Q: What does LAK on r2SCAN geometries give for an In atom (neighbours O at 2.03, 2.18, 2.19, 2.20, 2.23 and 2.28 Å; nearest metal Ga at 3.11 Å; 4.41 Å from the defect) at an O vacancy holding one H (charge 0; as H on metal; the missing O was bonded to 2 In and 1 Ga; nearest metals In at 2.0 Å, Zn at 2.2 Å, Zn at 2.6 Å, Zn at 2.7 Å and Ga at 2.9 Å) in a-InGaZnO4 (cooling rate 270 K/ps) (remark: a learned potential made the glass; it may ionize in a larger cell)?
A: The local s spin magnetization inside the PAW sphere is 0.003 electrons, the atomic p spin population (PAW sphere) is 0.002 electrons and the atomic d spin population ρ_d within the PAW radius is 0.000 electrons.